Computed values

We ran DFT-r2SCAN on Sc4CuS2 (#63) and found that its 3d orbital population per Sc atom (occupied states) is 1.9, its occupied Sc 3d band center relative to the Fermi level is -2.14 eV, its 3d orbital population per Cu atom (occupied states) is 9.7, its occupied Cu 3d band center relative to the Fermi level is -3.23 eV, its 3p orbital population per S atom (occupied states) is 4.7 and its occupied S 3p band center relative to the Fermi level is -5.39 eV.

We ran DFT-r2SCAN on Zr4GaC2 (#63) and found that its 2p orbital population per C atom (occupied states) is 3.3 and its occupied C 2p band center relative to the Fermi level is -2.87 eV.

When BaPd3S4 (#223) is calculated with DFT-r2SCAN, the 5p orbital population per Ba atom (occupied states) is 6.0, the occupied Ba 5p band center relative to the Fermi level is -11.01 eV, the 4d orbital population per Pd atom (occupied states) is 9.0, the occupied Pd 4d band center relative to the Fermi level is -2.44 eV, the 3p orbital population per S atom (occupied states) is 4.7 and the occupied S 3p band center relative to the Fermi level is -2.90 eV.

When Na2Fe3Cl8 (R-3) is calculated with r²SCAN+U, the 3d orbital population per Fe atom (occupied states) is 6.2, the mean energy of the filled iron 3d states measured from the valence band edge is -3.38 eV, the 3p orbital population per Cl atom (occupied states) is 5.7 and the mean energy of the filled chlorine 3p states measured from the valence band edge is -2.52 eV.